{"formula": "α-cristobalite SiO2(101) with 4.9 single silanols per nm²", "case": "reaction O-Al(NMe2)2* + NH3 → O-Al(NH2)(NMe2)* + HNMe2 (co-reactant's ligand exchange; following O-H* + Al(NMe2)3 → O-Al(NMe2)2* + HNMe2; the grafted Al is bonded to one O and one OH of the surface), 1.63 nm² cell", "xc": "HSE06-D3(BJ)//r2SCAN+rVV10 with a CCSD(T) cluster correction", "remark": "r2SCAN+rVV10 missed its lab check on barriers; a higher saddle may lie on the way; the saddle covers only a later part of the step", "E_a (from the adsorbed state) [eV]": 0.10, "barrier height measured from the separated reactants [eV]": -0.82}